{"compound": "orthorhombic In3P2As", "space_group": "No. 31", "system": "(1 0 0) surface, 10.5 Å thick layer", "method": "DFT-LDA", "ionisation energy [eV]": 5.2}
{"compound": "orthorhombic Cu2BaS2", "method": "r2SCAN+D4", "remark": "doubtful: it includes the strain energy of another functional's geometry", "formation energy from the elements [eV atom⁻¹]": -1.2}
{"compound": "tetragonal Cu8Pd", "space_group": "No. 139", "system": "(1 0 0) surface, 11.5 Å thick layer", "method": "EAM (force field)", "specific surface energy [J m-2]": 1.7}
{"compound": "tetragonal Ni2RuW", "space_group": "No. 119", "method": "r2SCAN meta-GGA", "theoretical energy gap [eV]": 0.0}
{"compound": "Y4BiAs2Se", "space_group": "P2/m", "system": "Zr substituting for Y (next to 3 As, 2 Bi and 1 Se), 1 in 16", "method": "HSE06 hybrid DFT", "energy of substitution [eV]": 1.5}
{"compound": "β1-AlCu3", "space_group": "No. 225", "system": "Zr_Al defect, substituted fraction x = 1/8", "method": "r2SCAN meta-GGA", "unit-cell parameter a [angstrom]": 5.830, "mean dopant–neighbour distance over the 8 closest atoms [angstrom]": 2.644, "atomic volume change ΔΩ/Ω0 [%]": 2.443}
{"compound": "monoclinic Ga4AgCa", "space_group": "No. 12", "system": "(1 1 0) surface, 15.3 Å thick layer", "method": "GGA-PBEsol", "density of states within about 0.2 eV of the Fermi energy [states/eV per atom]": 0.370}
{"compound": "tetragonal Na5HCl4", "space_group": "No. 139", "method": "SevenNet-l3i5 (machine-learned potential)", "lowest optical phonon frequency at Γ (imaginary shown as negative) [cm-1]": -155.2}
{"compound": "hexagonal WSi2", "system": "Br_Si defect, substituted fraction x = 1/18", "method": "GGA-PBEsol", "energy of substitution [eV]": 5.1}
{"compound": "Ir4Ni2Pd3", "space_group": "Immm", "method": "HSEsol", "theoretical energy gap [eV]": 0.0}
{"compound": "fluorite-type Sn2Pt", "space_group": "No. 225", "system": "Ni_Pt defect, substituted fraction x = 1/8", "method": "HSE06 hybrid DFT", "energy of substitution [eV]": 1.1}
{"compound": "monoclinic Fe2Mn2ScLuC4", "space_group": "No. 5", "method": "r2SCAN meta-GGA", "formation energy from the elements [eV atom⁻¹]": -0.2}
{"compound": "cubic Co2NbMg", "space_group": "No. 225", "method": "r2SCAN meta-GGA", "formation energy from the elements [eV atom⁻¹]": 0.0}
{"compound": "monoclinic InSc2YN4", "space_group": "No. 10", "system": "neutral In_Y defect, 32 atoms per supercell, pure elements as reference", "method": "GGA-PBEsol", "formation energy E_f [eV]": 4.0}
{"compound": "TlTm", "system": "(110) surface slab, ~11 Å thick", "method": "GGA-PBEsol", "theoretical energy gap [eV]": 0.0}
{"compound": "monoclinic Ni3Se4O10Cl2", "space_group": "No. 12", "system": "Sb_Se defect, substituted fraction x = 1/8", "method": "r2SCAN+rVV10", "remark": "not the ground state", "M_tot per cell [Bohr magnetons]": 11, "maximum spin magnetic moment on a single atom [Bohr magnetons]": 1.676}